[rev-vdW-DF2] amorphous SiO2 with 4.1 OH per nm², band of the N-C stretch of CH3 bonded to N (mixed with the N-C stretch of CH2 bonded to C and N; one mode per cell) at the reacting site before the step O-H* + (O)2Hf(NEtMe)2* → (O)3Hf(NEtMe)* + HNEtMe (earlier: Hf(NEtMe)4 binds at O-H and loses NEtMe as HNEtMe, then the grafted group loses NEtMe as HNEtMe to another O-H), 1.5 nm² cell (remark: not checked against measurements; one small patch, and a learned potential made the glass): infrared intensity (per cell, field normal to the surface) = 0.8 km/mol
[HSE06 on r2SCAN geometries] AlN (P63mc) with Si on 2.78% of the Al sites (1.3×10²¹ cm⁻³), periodic array of neutral dopants, at the undoped r2SCAN lattice, site symmetry m, no spin-orbit coupling (remark: not checked against measurements; another form is close in energy, and other methods may prefer it; one dopant per cell can't show mixed charge states): number of free carriers per dopant in the host's bands = 0.00
[PBEsol on r2SCAN geometries] hafnium in P6_3/mmc, hexagonal, vacancy-assisted Ga migration, on Hf's site, paired with a vacancy of Hf (remark: not checked against measurements): migration barrier (within the (001) plane) = 0.81 eV, upper bound on the migration barrier (in all three dimensions) = 0.97 eV, top of the highest hop in which the guest moves (above the lowest guest-vacancy pair) = 0.81 eV, solute-vacancy binding energy (positive if they attract) = 0.03 eV
[rev-vdW-DF2] the reaction SiBr2Cl2* → SiBrCl2* + Br* on Si-terminated HfSi(210) (axes b < c < a) (remark: not checked against measurements): reaction energy (each species adsorbed separately) = -2.31 eV
[harmonic transition-state theory on r2SCAN+rVV10//rev-vdW-DF2] reaction Ir(CH2CHCHCH2)(Cp)* → Ir(Cp)* + CH2CHCHCH2* on Ir(211) precovered with 1.6 (Cp) per nm², 1.82 nm² cell (remark: the same calculation in rev-vdW-DF2 missed its lab check on clean surfaces' barriers; the barrier may be too high, as the path starts above the reactants' lowest state; may be too fast, as any rise to the separated fragments isn't counted): log10 of the forward rate constant in s⁻¹ (200 °C) = 4.6, log10 of the forward rate constant in s⁻¹ (300 °C) = 6.0, log10 of the forward rate constant in s⁻¹ (400 °C) = 7.0, log10 of the reaction probability per collision from the gas (300 °C, if the layer doesn't block it) = 0.0
[HSE06 on r2SCAN geometries] boron arsenide in F-43m, cubic, iron on the boron sublattice at the B-core 90° Shockley partial dislocation, Burgers vector 1/6⟨112⟩, line along ⟨110⟩, glide plane (111), core structure: glide set, with the double-period reconstruction, one defect per 13.5 Å of line (remark: the same calculation in r2SCAN missed its lab check in Si): binding energy to the dislocation (positive if they attract, Fermi level at mid-gap, charge 0 at the core and -1 in the bulk) = 1.27 eV, binding energy to the dislocation (positive if they attract, charge +1) = 2.31 eV, binding energy to the dislocation (positive if they attract, charge 0) = 1.61 eV
[HSE06 (partly with r2SCAN force constants) + T-matrix and Boltzmann transport] 4H-silicon carbide, La replacing C, 4H polytype, hexagonal (h) C site, charge +2, 1 unpaired electron, La relaxed off the site, no free-carrier scattering, 1e20 defects/cm³, 300 K, relaxation-time approximation (remark: the same calculation in r2SCAN missed its lab check on dopants that give free carriers; the defect's scattering is probably a little low; leaves out scattering by the defect's spin or reorientation; from a small supercell, whose images affect the defect strongly): phonon frequency (below which 50% of the heat is carried) = 2.4 THz, phonon mean free path (below which 50% of the heat is carried) = 420 nm
[LAK ΔSCF on r2SCAN geometries] amorphous In-Ga-Zn oxide (In:Ga:Zn = 2:1:1), Ga atom (with a share of the trapped electrons; neighbours O at 1.85, 1.89 and 2.00 Å; nearest metal Ga at 2.56 Å; 1.57 Å from the defect) at an O vacancy (charge 0; the missing O was bonded to 1 In, 2 Ga and 1 Zn; nearest metals Ga at 1.6 Å, Ga at 1.6 Å, In at 2.2 Å, Zn at 2.4 Å and In at 3.7 Å) (remark: not checked against measurements; a learned potential made the glass): core-level Ga 2p binding-energy shift (relative to its element's mean in the defect-free film) = 0.06 eV
[DD-r2SCAN] monoclinic ZrO2 in P21/c, Pt on Zr's site, net spin 1 μB at charge -3 and 0 μB at charge -4, in a metastable form at charge -3 (remark: it has rearranged away from the named sites; one charge is never the lowest (negative U)): transition level above valence band (-3/-4) = 4.03 eV, transition level below conduction band (-3/-4) = 1.98 eV
[r2SCAN on HSE06 geometries] anatase TiO2 in I41/amd, Cr on Ti's site, charge +2, spin 1, about Cs symmetry, nucleus: O with 1 Cr at 2.01 Å and 2 Ti at 2.13 to 2.24 Å, 2.01 Å from the atom with the most spin (remark: a lower, rearranged state exists; the ground state is unsure): quadrupole coupling eQVzz/h of ¹⁷O = -12.3 MHz, net spin on the atom (in its Voronoi cell) = 0.813 electrons
[ωB97M-V/SMD//B3LYP-D4] third transition state in the aqueous cleavage of the Si-Si bond of Si(OH)2-Si on an edge of a ten-atom cage cut from silicon and capped with H, as on a (100) face (a cluster model of silicon) by water (helped by NH3), 3 further explicit waters, etchant at 1 mol/L, associative path; at this point: H transfer: intrinsic atomic orbital charge on the central Si = 1.55 e, intrinsic atomic orbital charge on the leaving Si = -0.19 e
[PBEsol at r2SCAN's lattice] periclase (magnesium oxide), Al replacing Mg neighboring B replacing Mg, charge +2, Cs symmetry, local vibrational mode: the 2nd highest of 4 (remark: its lab check passed, but had no case like this): harmonic wavenumber (78-site cell, one k-point) = 1131 cm-1
[HSE06] H interstitial near where HfO2 meets the (0001) face of GaN, 1.3 Å into the amorphous HfO2 from interface 1, the Ga face, (0001), of GaN against HfO2, bonded to 1 O at charge +1, bonded to 2 Hf at charge -1 (remark: one site in one model; one charge is only metastable; the H stays a proton, with its electrons on the stack's own atoms; this method missed its lab check): transition level above valence band of GaN (+1/0) = 4.17 eV, transition level below conduction band of GaN (+1/0) = -0.96 eV, transition level above valence band of amorphous HfO2 (+1/0) = 5.16 eV, transition level below conduction band of amorphous HfO2 (+1/0) = 0.40 eV
[LC-ωPBE-D3(BJ)/SMD//B3LYP-D4] NH3-assisted reaction of H2O with Si(SiH3)2F-H (Si cluster model) that breaks the Si–H bond in aqueous solution, 3 further explicit waters, etchant at 1 mol/L, associative path (remark: this method missed its lab check): Gibbs energy of the reactant complex relative to the separated reactants (25 °C) = 21.1 kJ/mol, Gibbs energy of the first transition state relative to the separated reactants (Si-O forms and H transfer, 25 °C) = 21.3 kJ/mol, Gibbs energy of the intermediate relative to the separated reactants (adduct, 25 °C) = 12.1 kJ/mol, Gibbs energy of the second transition state relative to the separated reactants (Si-H breaks and H transfer, 25 °C) = 54.2 kJ/mol, Gibbs energy of the product complex relative to the separated reactants (25 °C) = -63.8 kJ/mol
[r2SCAN] Cr at the Σ13 (31-40) symmetric tilt grain boundary about [0001] in hcp Ru, substituting on the most open Ru site, one solute atom per 0.83 nm² (remark: this method missed its lab check): segregation energy from a substitutional site in bulk Ru (negative if bound) = -0.31 eV
[HSE06] rhombohedral Bi2Te3 in R-3m, Zn on Bi's site (remark: this method missed its lab check): highest stable charge = 0.00 e, lowest stable charge = -1 e
[r2SCAN-D4/SMD//B3LYP-D4] the aqueous oxidation of the Ge-Ge bond of GeH3-GeH3 (a cluster model of germanium) by H2O2 with HF, 3 further explicit waters, etchant at 1 mol/L, its parts already together, one-step oxidation (remark: this method missed its lab check; B3LYP-D4 and ωB97M-V disagree, so the saddle may be misplaced; ωB97M-V's barriers for Ge and SiGe are far above those from measured etch rates): Gibbs energy barrier at 25 °C (largest rise from the reactants or any minimum reached first) = 105.8 kJ/mol, log10 of the Eyring rate per bond in s⁻¹ (25 °C, 1 mol/L of preassociated etchant) = -5.7
[r2SCAN] AlTa2C in P6_3/mmc, hexagonal, vacancy-assisted Hf migration, starting from Hf on Al's site and a vacancy of Al, whose lowest pair has Hf moved to Ta's site: magnetic moment of Hf (at the transition state) = 0 μB, relaxation volume (at the transition state) = 7.0 Å³, shortest Hf-Al distance (at the transition state) = 2.67 Å, shortest Hf-Ta distance (at the transition state) = 2.69 Å
[ωB97M-V with measured sublimation enthalpies] the reaction Ni(CH2CHCH2)2(g) + 6 O2(g) → Ni(s) + 6 CO2(g) + 5 H2(g) (remark: this method missed its lab check): reaction enthalpy at 298 K = -26.39 eV
[r2SCAN] a-InGaO (In:Ga = 1:5), Ga atom (neighbours O at 1.93, 1.97, 1.98 and 2.00 Å; H at 1.62 Å; nearest metal Ga at 2.99 Å; 1.62 Å from the defect) at an O vacancy with one H 3.2 Å away (charge -1; as H on metal; the missing O was bonded to 3 Ga; the metals nearest to the vacant site are Ga at 1.6 Å, In at 1.8 Å, Ga at 2.1 Å, Ga at 3.1 Å and Ga at 3.4 Å) (remark: such values missed their lab check; a learned potential made the glass; metals trap two of the electrons, and in HSE06 such forms are almost never as stable as charge +1): quadrupole coupling C_Q of ⁷¹Ga = -8.5 MHz, field-gradient asymmetry η = 0.37
[r2SCAN] amorphous In-Ga-Zn-O (In:Ga:Zn = 1:3:2), Ga atom (bonded to 4 O; 3.25 Å from the defect) (the 3rd highest in coupling of 3 such) at interstitial H (charge -1; as a hydroxyl; nearest metals Ga at 2.4 Å, Zn at 2.4 Å, In at 2.7 Å, Ga at 3.0 Å and Ga at 3.0 Å) (remark: such values missed their lab check; a learned potential made the glass; metals trap two of the electrons, and in HSE06 such forms are almost never as stable as charge +1; the sign means little, as η is near 1): quadrupole coupling C_Q of ⁷¹Ga = -18.6 MHz, field-gradient asymmetry η = 0.95
[HSE06 ΔSCF] amorphous Al2O3 film on amorphous InGa3Zn2O8, O atom (bonded to 1 H at 0.97 Å, 1 Al at 1.81 Å, 1 Ga at 2.13 Å and 1 Zn at 2.22 Å; bonded to the added H; 0.3 Å into the amorphous InGa3Zn2O8 from the interface) at interstitial H (charge +1; 0.9 Å into the amorphous InGa3Zn2O8 from the interface) in a stack (remark: atoms' shifts narrowly missed their lab check; one small model of the interface): core-level O 1s binding-energy shift (relative to the mean line inside the amorphous InGa3Zn2O8 without the defect) = 1.98 eV
[r2SCAN molecular dynamics] clean TiN(100) surface, one impact of a neutral 25 eV O atom, incident along the normal, aimed at a point 0.1 Å from the highest Ti atom, on a line that passes 0.10 Å from Ti 0.2 Å below the top and 0.10 Å from N 2.2 Å below the top, slab at 0 K (remark: the pseudopotentials make the closest collision's repulsion too high; one trajectory, not a mean): kinetic energy of the atoms that stay (at the run's end, after 169 fs) = 5.46 eV, gain in potential energy (at the run's end, after 169 fs) = 6.69 eV, energy carried off by the damping that stands for the surrounding solid (at the run's end, after 169 fs) = 2.56 eV
[r2SCAN+rVV10] (0001) surface of LaF3, ligand transfer F* + TiCl4 → Cl* + TiFCl3, which hands Cl to a top La atom (originally bonded to 9 F; already with 2 Cl in place of as many F), 1.33 nm² cell (remark: other bonds change too): Bader charge of the reacting F atom at the transition state = -0.66 e, Bader charge of the reacting Ti atom at the transition state = 2.13 e, Bader charge of the reacting Cl atom at the transition state = -0.74 e